Calculated properties

Calculations on HfGeSe in P4/nmm (gap: HSE06, wavelength: 365, period: 100, width: 30, height: 225) with r²SCAN, with independent particles yield a film RI at 365 nm of 3.57 and an imaginary refractive index k of the film at 365 nm of 2.02.
Calculations on 1T-titanium diselenide (gap: HSE06, wavelength: 365, period: 100, width: 30, height: 150) with PBEsol, with independent particles yield a film RI at 365 nm of 3.10 and an imaginary refractive index k of the film at 365 nm of 1.86.
With r²SCAN, with independent particles, we obtain for yttrium nickelate in Pnma (gap: own, wavelength: 365, period: 100, width: 30, height: 150) a film RI at 365 nm of 1.88 and an imaginary refractive index k of the film at 365 nm of 0.92.
Calculations on InAg₆Mg₂ in P4₂/mnm (gap: HSE06, wavelength: 365, period: 100, width: 30, height: 150) with PBEsol, with independent particles yield a film RI at 365 nm of 0.92 and an imaginary refractive index k of the film at 365 nm of 2.65.
With r²SCAN, with independent particles, we obtain for CuV₂ in I4/mmm (gap: HSE06, wavelength: 365, period: 100, width: 30, height: 150) a film RI at 365 nm of 2.63 and an imaginary refractive index k of the film at 365 nm of 3.25.
Calculations on Y₅N₄ in P3̄m1 (gap: HSE06, wavelength: 365, period: 100, width: 30, height: 150) with r²SCAN, with independent particles yield a film RI at 365 nm of 2.66 and an imaginary refractive index k of the film at 365 nm of 1.00.
With PBEsol, with independent particles, we obtain for Bi₁₄Cd₈Ba₁₁ in C2/m (gap: HSE06, wavelength: 365, period: 100, width: 30, height: 150) a film RI at 365 nm of 2.27 and an imaginary refractive index k of the film at 365 nm of 2.86.
Calculations on HfTaPd6 in P4/mmm (gap: HSE06, wavelength: 365, period: 100, width: 30, height: 150) with PBEsol, with independent particles yield a film RI at 365 nm of 3.70 and an imaginary refractive index k of the film at 365 nm of 3.81.